a-InGaZnO4 (cooling rate 3 K/ps), O atom (bonded to 3 In and 1 Zn; 2.59 Å from the defect) at an O vacancy holding two H (charge +2; as one H on metal and a hydroxyl; the missing O was bonded to 2 In and 1 Zn; nearest metals In at 2.1 Å, Zn at 2.1 Å, In at 2.2 Å, Ga at 2.9 Å and Zn at 3.4 Å) by r²SCAN (remark: such values missed their lab check; a learned potential made the glass) -> oxygen-17 quadrupolar coupling C_Q -2.69 MHz, quadrupole asymmetry parameter η 0.21